Simulation summary

* Co3Pd (space group P63/mmc): MEAM (force field) shear modulus (Hill average) 128.7 GPa, Young's modulus (Hill average) 333.0 GPa, elastic constant C11 512.9 GPa, elastic constant C12 172.1 GPa, elastic constant C13 158.9 GPa, elastic constant C33 428.1 GPa
* Sr₃CaS₂Cl₄ (space group No. 6): PET-OMat-S+D3(BJ) (machine-learned potential) shear modulus (Hill average) 13.74 GPa, Young's modulus (Hill average) 34.72 GPa, highest zone-centre vibration of the computed cell 249.0 cm⁻¹, energy of mixing from Ca2SCl2 and Sr2SCl2 in the R-3m structure 6.561 meV/atom, Poisson's ratio (Hill average) 0.264
* Cs₄K₄Te₃Se (space group No. 107): PBEsol shear modulus (Hill average) 5.67 GPa, Young's modulus (Hill average) 14.98 GPa, highest zone-centre vibration of the computed cell 147.7 cm⁻¹, energy of mixing from CsKSe and CsKTe in the P4/nmm structure 5.396 meV/atom, Poisson's ratio (Hill average) 0.321, longitudinal speed of sound in a polycrystal 2.430 km/s
* Be₄CdZn₃Te₈ (space group No. 156): SG4 shear modulus (Hill average) 26.56 GPa, Young's modulus (Hill average) 68.23 GPa, elastic constant C11 87.48 GPa, elastic constant C12 34.82 GPa
* palladium phosphide sulfide (space group No. 198): PET-OMat-S (machine-learned potential) shear modulus (Hill average) 38.90 GPa, Young's modulus (Hill average) 103.5 GPa, elastic constant C11 154.8 GPa, elastic constant C12 75.29 GPa, elastic constant C44 38.33 GPa, Poisson's ratio (Hill average) 0.331
* Cd₂SnS₂Se (space group No. 156): PET-OMat-S (machine-learned potential) shear modulus (Hill average) 24.29 GPa, Young's modulus (Hill average) 63.87 GPa, elastic constant C11 87.90 GPa, elastic constant C12 43.24 GPa, elastic constant C13 40.65 GPa, elastic constant C33 93.00 GPa
* V₃Ni₂ (space group No. 139): MACE-MPA-0 (machine-learned potential) shear modulus (Hill average) 42.02 GPa, Young's modulus (Hill average) 116.4 GPa, elastic constant C11 292.3 GPa, elastic constant C12 90.82 GPa, elastic constant C13 120.7 GPa, elastic constant C33 275.7 GPa
* Mg₁₂Ag₂AlGa (space group No. 65): PET-OMat-S (machine-learned potential) shear modulus (Hill average) 16.23 GPa, Young's modulus (Hill average) 42.69 GPa, highest zone-centre vibration of the computed cell 266.9 cm⁻¹, energy of mixing from Mg6AgAl and Mg6AgGa in the I4/mmm structure 1.858 meV/atom, Poisson's ratio (Hill average) 0.315, longitudinal speed of sound in a polycrystal 4.487 km/s
* Ba₃Os₂RuRh₃P₆ (space group No. 22): PET-MAD-S 1.6 (machine-learned potential) shear modulus (Hill average) 45.86 GPa, Young's modulus (Hill average) 117.1 GPa, highest zone-centre vibration of the computed cell 395.0 cm⁻¹, energy of mixing from BaRuRhP2 and BaOsRhP2 in the I-4m2 structure -0.906 meV/atom, Poisson's ratio (Hill average) 0.276, longitudinal speed of sound in a polycrystal 4.407 km/s
* TiAuZn2 (space group Fm-3m): PET-OMAD-S (machine-learned potential) shear modulus (Hill average) 46.44 GPa, Young's modulus (Hill average) 124.9 GPa, elastic constant C11 161.4 GPa, elastic constant C12 120.1 GPa, elastic constant C44 79.13 GPa, Poisson's ratio (Hill average) 0.344
* ZrRhAs (space group Pnma): HSE06 shear modulus (Hill average) 98.00 GPa, Young's modulus (Hill average) 252.2 GPa, Poisson's ratio (Hill average) 0.287
* HfTe₄ (space group No. 124): PET-OMAD-S (machine-learned potential) shear modulus (Hill average) 23.98 GPa, Young's modulus (Hill average) 58.02 GPa, elastic constant C11 82.85 GPa, elastic constant C12 13.31 GPa, elastic constant C13 6.48 GPa, elastic constant C33 81.76 GPa